Computed values

orthorhombic (Pca2_1) Hf0.5Zr0.5O2(001) ferroelectric capacitor with Ti-terminated TiN(111) electrodes at zero bias, 8 cation planes thick, ordered alloy, rock-salt TiN strained to fit the film, abrupt single-domain model, polarization counted from cubic fluorite, with La in place of all the outermost cations and 1/2 O removed for each outermost cation at its top interface, polarized away from the top interface, planes counted from the interface that the polarization points away from / r2SCAN+rVV10 (remark: not checked against measurements; the film became distorted at an interface) / LDOS at E_F (cation plane 7): 0.042 per eV per cation / LDOS at E_F (cation plane 8): 0.31 per eV per cation
a shorted capacitor of polar (Pca21) HfO2 (001) between NiSi2(110) electrodes, 8 cation planes thick, fluorite-type NiSi2 strained to fit the film, abrupt single-domain model, polarization counted from cubic fluorite, polarized from bottom to top, with one O moved from the film's outermost layer into the electrode at the top interface, one per 79 Å², neutral cell, planes counted from the interface that the polarization points away from / r2SCAN+rVV10 (remark: not checked against measurements) / LDOS at E_F (cation plane 7): 0.0064 per eV per cation / LDOS at E_F (cation plane 8): 0.10 per eV per cation
wurtzite Al0.67Sc0.33N(0001) capacitor with short-circuited W(110) electrodes, 10 cation planes thick, ordered alloy with zigzag chains of the rarer cation, bcc W strained to fit the film, abrupt single-domain model, planes counted from the interface that the polarization points away from / r2SCAN+rVV10 (remark: not checked against measurements) / LDOS at E_F (cation plane 7): 0.00022 per eV per cation / LDOS at E_F (cation plane 8): 0.0011 per eV per cation / LDOS at E_F (cation plane 9): 0.0089 per eV per cation / LDOS at E_F (cation plane 10): 0.042 per eV per cation
IrAl/ZrO2/IrAl capacitor (polar Pca2_1 (001) film, (110) electrodes, short-circuited), 8 cation planes thick, CsCl-type IrAl strained to fit the film, abrupt single-domain model, polarization counted from cubic fluorite, polarized from bottom to top, with one O moved from the film's outermost layer into the electrode at the top interface, one per 80 Å², neutral cell, planes counted from the interface that the polarization points away from / r2SCAN+rVV10 (remark: not checked against measurements) / LDOS at E_F (cation plane 7): 0.0051 per eV per cation / LDOS at E_F (cation plane 8): 0.098 per eV per cation
slab of hexagonal wurtzite Zn0.67Mg0.33O(0001) in contact on both sides with the (0001) surface of short-circuited rhenium electrodes, N = 8 cation planes, ordered zigzag-chain alloy, hcp Re electrodes strained to the film, single domain, planes counted starting at the tail-side interface of P / r2SCAN+rVV10 (remark: not checked against measurements; an interface reacted) / LDOS at E_F (cation plane 7): 0.0076 per eV per cation / LDOS at E_F (cation plane 8): 0.037 per eV per cation
wurtzite Ga0.67Sc0.33N(0001) film sandwiched between N-terminated HfN(111) electrodes under short-circuit conditions, 8 cation layers, cation-ordered alloy with the minority species in zigzag chains, rocksalt-structured HfN strained into lattice match with the film, sharp-interface monodomain model, layers indexed from the interface at the tail of P / r2SCAN+rVV10 (remark: not checked against measurements; an electrode reconstructed) / LDOS at E_F (cation plane 7): 0.00080 per eV per cation / LDOS at E_F (cation plane 8): 0.0040 per eV per cation
RuAl/Hf0.5Zr0.5O2/RuAl capacitor (polar Pca2_1 (001) film, (110) electrodes, short-circuited), 8 cation planes thick, ordered alloy, CsCl-type RuAl strained to fit the film, abrupt single-domain model, polarization counted from cubic fluorite, with 1/2 O removed and 1/2 N added for each outermost cation at its top interface, polarized away from the top interface, planes counted from the interface that the polarization points away from / r2SCAN+rVV10 (remark: not checked against measurements) / LDOS at E_F (cation plane 7): 0.0054 per eV per cation / LDOS at E_F (cation plane 8): 0.095 per eV per cation
orthorhombic (Pca2_1) ZrO2(001) ferroelectric capacitor with Ti-terminated TiC(111) electrodes at zero bias, film of 8 cation layers, rocksalt TiC strained to the film lattice, monodomain with sharp interfaces, P relative to cubic fluorite, layers numbered from one interface to the other in the direction of P / r2SCAN+rVV10 (remark: not checked against measurements; the film became distorted at an interface) / LDOS at E_F (cation plane 7): 0.12 per eV per cation / LDOS at E_F (cation plane 8): 0.32 per eV per cation
wurtzite AlN(0001) capacitor with short-circuited Pt(111) electrodes, 8 cation planes thick, fcc Pt strained to fit the film, abrupt single-domain model, with 1 N removed and 1 O added for each outermost cation at its top interface, polarized toward the top interface, planes counted from the interface that the polarization points away from / r2SCAN+rVV10 (remark: not checked against measurements; an electrode reconstructed) / LDOS at E_F (cation plane 7): 0.0011 per eV per cation / LDOS at E_F (cation plane 8): 0.021 per eV per cation
short-circuited capacitor of tetragonal P4mm PbTiO3 (001) between a SrO-terminated SrRuO3(001) bottom electrode and a Pt(001) top electrode, 17 cation planes thick, ending in TiO2, cubic perovskite SrRuO3 and fcc Pt strained to fit the film, abrupt single-domain model, polarized away from the top interface, reached by spontaneous reversal from the opposite polarity, planes counted from the interface that the polarization points away from / r2SCAN+rVV10 (remark: not checked against measurements) / LDOS at E_F (cation plane 7): 7.9e-06 per eV per cation / LDOS at E_F (cation plane 8): 1.6e-05 per eV per cation / LDOS at E_F (cation plane 9): 0.00010 per eV per cation / LDOS at E_F (cation plane 10): 0.00014 per eV per cation / LDOS at E_F (cation plane 11): 0.0071 per eV per cation / LDOS at E_F (cation plane 12): 0.0010 per eV per cation
wurtzite Ga0.67Sc0.33N(0001) capacitor with short-circuited Ta(110) electrodes, 8 cation planes thick, ordered alloy with zigzag chains of the rarer cation, bcc Ta strained to fit the film, single domain, planes counted from the interface that the polarization points away from / r2SCAN+rVV10 (remark: not checked against measurements; the electrode is strained by up to 6.4%; an interface reacted) / LDOS at E_F (cation plane 7): 0.040 per eV per cation / LDOS at E_F (cation plane 8): 0.14 per eV per cation
orthorhombic (Pca2_1) Hf0.5Zr0.5O2(001) ferroelectric capacitor with O-terminated RuO2(100) electrodes at zero bias, 8 cation planes thick, ordered alloy, rutile RuO2 strained to fit the film, abrupt single-domain model, polarization counted from cubic fluorite, with 1/2 O removed and 1/2 F added for each outermost cation at its top interface, polarized toward the top interface, planes counted from the interface that the polarization points away from / r2SCAN+rVV10 (remark: not checked against measurements; an electrode reconstructed) / LDOS at E_F (cation plane 7): 0.0015 per eV per cation / LDOS at E_F (cation plane 8): 0.030 per eV per cation
shorted wurtzite-Al0.67Sc0.33N (0001) capacitor with Pt(111) as the lower and Au(111) as the upper electrode, 8 cation planes thick, ordered alloy with zigzag chains of the rarer cation, fcc Pt and fcc Au strained to fit the film, abrupt single-domain model, polarized away from the top interface, planes counted from the interface that the polarization points away from / r2SCAN+rVV10 (remark: not checked against measurements) / LDOS at E_F (cation plane 7): 0.013 per eV per cation / LDOS at E_F (cation plane 8): 0.022 per eV per cation
short-circuited capacitor of tetragonal P4mm PbTiO3 (001) between a SrO-terminated SrRuO3(001) bottom electrode and a Pd(001) top electrode, thickness 17 cation planes, TiO2 ending, SrRuO3 (cubic perovskite) and Pd (fcc) strained to fit the film, abrupt monodomain, downward polarization, plane 1 at the top interface / r2SCAN+rVV10 (remark: not checked against measurements) / LDOS at E_F (cation plane 7): 6e-06 per eV per cation / LDOS at E_F (cation plane 8): 8.9e-06 per eV per cation / LDOS at E_F (cation plane 9): 1.3e-05 per eV per cation / LDOS at E_F (cation plane 10): 7e-05 per eV per cation / LDOS at E_F (cation plane 11): 0.0013 per eV per cation / LDOS at E_F (cation plane 12): 0.00069 per eV per cation